First-principles data

r2SCAN predicts that an O atom (bonded to 3 Ga; 3.79 Å from the defect) at an O vacancy holding one H (charge -1; as H on metal; the missing O was bonded to 1 In and 2 Ga; nearest metals Ga at 1.6 Å, In at 1.7 Å, Ga at 2.1 Å, Ga at 3.2 Å and Ga at 3.8 Å) in amorphous In-Ga-O with In:Ga = 1:2 (remark: not checked against measurements; a learned potential made the glass; metals trap two of the electrons, and in HSE06 such forms are almost never as stable as charge +1; without the cell's charged background, about 0.2 eV higher per unit of positive charge; with the core hole its sign may differ) has an O 1s binding energy shift without final-state effects, relative to the O average in the defect-free film of 0.74 eV and an initial-state O 1s core-level shift (CLS) from the same atom's binding energy in the pristine structure of -0.08 eV.